MnFeCo6Si8 (R3)
functional: GGA-PBEsol
density of states within about 0.4 eV of the Fermi energy: 0.631 states/eV per atom
degree of spin polarisation around E_F: -20.61 %
largest on-site spin moment: 0.457 Bohr magnetons
mixing enthalpy with respect to R3 FeCo3Si4 and R3 MnCo3Si4: 1.215 meV atom⁻¹

trigonal TaMoSe3Te (P3m1, No. 156)
functional: vdW-DF2
density of states within about 0.4 eV of the Fermi energy: 0.416 states/eV per atom